With evGW0@r2SCAN, we obtain for Mn3V2O8 (P-1) (keeping the Zn3V2O8 lattice) a theoretical VBM–CBM gap of 2.1 eV.

With DFT-r2SCAN, we obtain for ScZn2SbSO5 (P1) a static dielectric constant ε0 of 18.

Calculations on HgSiF6 (R-3) with DFT-HSE06 yield an electron band mass of 0.70 mₑ.

Calculations on Cs2AuGaH6 (Cm) with DFT-PBEsol (remark: without LO-TO splitting) yield a highest-frequency Γ mode without LO–TO splitting of 2019 cm-1.

With OFR2, we obtain for TaNbCN (Pmma) an E_form of -1.0 eV/atom.

With DFT-r2SCAN, we obtain for Ga7As3Sb4 (R3m) a volume of 26 Å3/atom.

With SG4, we obtain for NiAs-type BaO (P63/mmc) (uniaxial strain ∥ [1-100]: -2.4%) a lowest q = 0 optical phonon frequency ν_opt (minus sign if imaginary) of 81.30 cm-1, a mean clamped-ion dielectric constant of 4.703 and an orientationally averaged refractive index in the long-wavelength limit of 2.169. In the lab, unstrained BaO (rock-salt, Fm-3m) shows an electronic permittivity of 3.8 and a refractive index of 1.98 (at 589 nm).

With DFT-HSE06, we obtain for Ba2CrTaO6 (Fm-3m) (remark: not the ground state) a magnetic moment of 0.3 Bohr magnetons per atom.

With DFT-PBEsol, we obtain for V2Pd8NiRu (C2/m) (uniaxial strain ∥ [010]: +1.6%) (remark: without LO-TO splitting) a highest-frequency Γ mode without LO–TO splitting of 247 cm-1.

With M05-2X, we obtain for SmYO2Br2 (Imma) a theoretical VBM–CBM gap of 8.2 eV.

With DFT-PBEsol, we obtain for Si2C (I-4m2) a mean density of states in a window of roughly ±0.2 eV centred on EF of 0.219 states/eV per atom, an isotropically averaged Drude plasma energy of 4.320 eV, a ħω_p,ab of 5.124 eV, an intraband plasma energy for polarisation parallel to the c axis of 1.867 eV, a ⟨ρλ⟩ (orientational average) of 19.19 10⁻¹⁶ Ω m² and a basal-plane ρλ of 13.81 10⁻¹⁶ Ω m².

Calculations on Na4RaP2 (R-3m) with PET-MAD-S 1.6+D3(BJ) (machine-learned potential) yield a volume of 26 Å3/atom.

With DFT-HSE06, we obtain for K2PtF4Cl2 (I4/mmm) a theoretical VBM–CBM gap of 3.4 eV.

With DFT-PBEsol, we obtain for kotulskite (PdTe) (P63/mmc) a lattice parameter a of 4.160 Å, a c-axis length of 5.612 Å, a crystal density of 9.243 g/cc and an average nearest-neighbour interatomic distance of 2.781 Å. Experiment gives it a = 4.127 Å (NiAs type) and a density of 9.18 g/cm³ (kotulskite, nickeline type).

Calculations on K2Na2SSe (P4mm) with DFT-PBEsol (remark: without LO-TO splitting) yield a highest-frequency Γ mode without LO–TO splitting of 229 cm-1.

Calculations on Ga2Al3P5 (C2) (keeping the Ga2Al3As5 lattice) with DD-RSH-CAM yield a theoretical lowest direct band-gap energy E_dir of 2.519 eV.